formula; symmetry; method; result
tetragonal Na2LiCuO2 (sodium lithium copper oxide); P42/mnm, tetragonal; r2SCAN+SOC; "VB spin splitting 0.00 meV; k-linear spin-splitting coefficient of the valence band 0.00 eV Å; conduction-band spin splitting 0.00 meV; SOC-induced spin-splitting parameter α (conduction band) 0.00 eV Å"
tetragonal Sr2RuNbO6 (strontium ruthenium niobium oxide); P4/mmm, tetragonal; r²SCAN; atomic volume 12.7 A^3/atom
orthorhombic AsNiSe; Pca21, orthorhombic; r²SCAN; "Ni 3d projected DOS at the Fermi level (states/eV per Ni atom) 0.77; As 4s projected DOS at the Fermi level (states/eV per As atom) 0.087; As 4p projected DOS at the Fermi level (states/eV per As atom) 0.32; Se 4p projected DOS at the Fermi level (states/eV per Se atom) 0.36"
Rb2CoAuO4; Amm2; r2SCAN+U; "avg. Bader vol. (Rb) 27.1 Å3; avg. Bader vol. (Co) 14.0 Å3; avg. Bader vol. (Au) 23.5 Å3; avg. Bader vol. (O) 16.4 Å3"
orthorhombic YTe3 (yttrium telluride); Cmcm, orthorhombic; r2SCAN+rVV10; "Y 4d projected DOS at the Fermi level (states/eV per Y atom) 0.037; Te 5s projected DOS at the Fermi level (states/eV per Te atom) 0.017; Te 5p projected DOS at the Fermi level (states/eV per Te atom) 0.23"
rhombohedral ClIOU; R3m, rhombohedral; r2SCAN+rVV10; "n(U 6d) per atom summed over filled states 1.6; DOS-weighted average of E − E_VBM over occupied U 6d states -4.49 eV; n(U 5f) per atom summed over filled states 2.8; DOS-weighted average of E − E_VBM over occupied U 5f states -1.04 eV; n(O 2p) per atom summed over filled states 4.6; DOS-weighted average of E − E_VBM over occupied O 2p states -4.41 eV"
orthorhombic Cs2Po2Pt; Immm, orthorhombic; r2SCAN+rVV10 shifted to the HSE06 gap; "theoretical excess of the optical onset over the energy gap 0.70 eV; threshold energy for direct absorption of 10 per micrometer 2.41 eV; absorption coefficient at 589 nm from direct transitions 1.7 per μm; ideal solar cell efficiency for a 0.5 μm thick absorber with direct absorption only 12.4 %"
monoclinic Br2Ce2I3; C2/m, monoclinic; r2SCAN+U; "energy above hull (E_hull) 14 meV atom⁻¹; crystal density 5.17 g/cm3"
rhombohedral intermetallic BaMg2Au2Sn2; R-3m, rhombohedral; r²SCAN; DOS at EF 0.26 per eV per atom
monoclinic intermetallic PdPtAu; C2/m, monoclinic; r²SCAN; "absorption cross section per unit volume of a small sphere in water from 400 to 700 nm 17 μm²/μm³; absorption cross section per unit volume of a small sphere in water from 700 to 1350 nm 2.8 μm²/μm³"
tetragonal intermetallic ErCu4Al8; I4/mmm, tetragonal; r²SCAN; "first-neighbor distance r(Cu–Al) 2.54 Å; smallest aluminum–aluminum separation d_min 2.65 Å; first-neighbor distance r(Er–Al) 3.04 Å"
monoclinic intermetallic V2Ni8Pt; C2/m, monoclinic; r²SCAN; "main component Vzz of the EFG tensor at V 0.55 ×10²¹ V/m²; vanadium electric field gradient (EFG) asymmetry parameter 0.67; magnitude of CQ(V) 0.694 MHz; highest nuclear quadrupole resonance frequency of vanadium 0.142 MHz"